compound  space group  system  theory  remark  magnetic moment per atom [μ_B/atom]
FMnRaSb  #129  (100) surface plane, thickness t = 9.0 Å  HSE03  not the ground state  1.00
Ba$_{3}$FeNbO$_{9}$Ta  #156  -  PBEsol  -  0.27
CoIr  #164  (10$\bar{1}$0) surface plane, thickness t = 9.2 Å  HSE06  -  1.29
CdCl$_{2}$F$_{2}$Rb$_{2}$  -  (100)-oriented film, slab thickness of about 9 Å, indexed in the ordered cell, Cd atoms nearest the surface replaced with Cu  HSE06  -  0.07
Al$_{2}$CTi$_{6}$  #225  (111) surface plane, thickness t = 14.1 Å  LDA  -  0.00
ReCr2O6  P42/mnm  (101) surface, 8.0 Å film  r²SCAN+rVV10  -  0.78
Co$_{2}$Ni$_{5}$Pt$_{2}$  #12  (100) surface plane, thickness t = 10.2 Å  r2SCAN  -  0.97
CoCu2Al4  R-3m  (11-20) surface, 4.1 Å film  r2SCAN  -  0.29
Co2Cu2Al  I4/mmm  (001) surface, 14.2 Å film  LDA  -  0.25
CeTiGe  P4/nmm  (100) surface, 6.0 Å film  PBEsol  -  0.36
Br$_{6}$CuRu  #12  2D sheet, 2-layer  rVV10  -  0.36
Ni8N  Fm-3m  (111) surface, 12.3 Å film  optPBE-vdW  -  0.28
FeNi  -  (110)-oriented film, ≈10-Å-thick layer, film plane {110} in the underlying cubic frame, outermost Fe exchanged for Mn  r2SCAN  -  1.97
Fe2PtNi  I4/mmm  (100) surface, 5.5 Å film  BEEF-vdW  -  1.76
Mn6FeCo5  Immm  (001) surface, 11.9 Å film  HISS  -  2.78
As$_{2}$CaCo$_{4}$  #136  (100) surface plane, thickness t = 14.4 Å  HISS  doubtful: the cells may be in different spin or electronic states, so their differences needn't come from the stated change  1.05